[HSE06-D3//r2SCAN+rVV10] GeH₄* on rutile TiO₂(110) fluorinated with 5.2 on-top and 5.2 bridging F per nm², coverage 0.87 per nm², reacted: split into GeH2F2 (with F2 from the surface, unbound) and H2 (unbound), 2 Ge-H bonds opened and 1 H-H bond formed (remark: not checked against measurements; electrons probably enter the slab's conduction band, so it's sensitive to the cell and method; depends on the slab's thickness; the surface is metastable, as it has a lower form; other products may be lower): E_ads for reactive adsorption from the gas phase (negative if exothermic) = -0.62 eV
[HISS] a Si vacancy near the interface of SiO2 on 4H-SiC(1-100), 3.8 Å into the 4H-SiC from interface 2, at a site bonded to 4 C (remark: one site in one model; the same calculation in HSE06 missed its lab check): U_eff = E(q+1) + E(q−1) − 2E(q) at q = -2 = 0.42 eV, U_eff = E(q+1) + E(q−1) − 2E(q) at q = -3 = 0.54 eV
[r2SCAN meta-GGA] amorphous In-Ga-Zn oxide (In:Ga:Zn = 2:1:3), O atom (bonded to 1 In, 1 Ga and 1 Zn; 2.83 Å from the defect) at interstitial H (charge -1; as H on metal; nearest metals In at 1.8 Å, Ga at 1.9 Å, Zn at 2.5 Å, Zn at 3.2 Å and In at 3.3 Å) (remark: such values missed their lab check; a learned potential made the glass; usually not the lowest form at this charge; includes a lasting rearrangement of the glass): nuclear quadrupole coupling constant C_Q of ¹⁷O = 4.29 MHz, EFG asymmetry parameter η = 0.77
[RPBE//rev-vdW-DF2] reaction Ru(cymene)(tmm)* → Ru(cyclo[C(C(CH3)2)CHCHC(CH3)CHCH])(tmm)* + H* on Ru(0001) precovered with 10.1 H per nm², 1.59 nm² cell, cymene: p-cymene, tmm: trimethylenemethane (remark: the search may have missed a lower arrangement of the layer; the reactant is unbound in this method, so this means little): energy barrier for the surface reaction from the adsorbed initial state = 0.40 eV
[r2SCAN meta-GGA] amorphous Ga-Zn oxide (Ga:Zn = 5:1), Ga atom (bonded to 4 O at 1.82 to 1.90 Å) (the higher in coupling of 2 such), defect-free, quenched sample 5 (remark: such values missed their lab check; a learned potential made the glass): ⁷¹Ga quadrupolar coupling constant C_Q = 18.1 MHz, EFG asymmetry parameter η = 0.85
[GGA-PBEsol] α-Al₂O₃(0001) (hydroxylated, bridging OH: 15.3 nm⁻²), band of the antisymmetric C-H stretch of CH3 bonded to N (the lower in wavenumber of 2 such; 2 modes per cell) at the reacting site before the step O-H* + O-SiMe2(NMe2)* → (O)2SiMe2* + HNMe2 (earlier: SiMe2(NMe2)2 binds at O-H and loses NMe2 as HNMe2), in-plane cell area of 1.4 nm² (remark: not checked against measurements; rough, from few k-points): in-plane infrared intensity I_x + I_y per cell = 380 km/mol
[GGA-PBEsol] hydroxylated α-cristobalite SiO₂(101) (single silanols, 4.9 OH/nm²), band of the umbrella of CH3 bonded to O (one mode per cell) at the reacting site after the step O-H* + SiMe3(OMe) → O-SiMe2(OMe)* + CH4, in-plane cell area of 1.6 nm² (remark: such values missed their lab check in r2SCAN+rVV10; the product may have lower forms): band position (harmonic approximation) = 1407 cm-1
[r2SCAN ΔSCF on r2SCAN+rVV10 geometries] bare Ir(111) slab, C atom (in C4H12N2Si; bonded to 3 H and N; one of 4 alike) of reacted SiH2(NMe2)2 (split into C4H12N2Si (on Ir) and 2 × H (on Ir)), 0.98 nm⁻² coverage (remark: not checked against measurements; other products may be lower): initial-state part of the C 1s shift (relative to C bonded to 3 H and N in gaseous SiH2(NMe2)2, after adding the adsorbate-free surface's work function) = 1.62 eV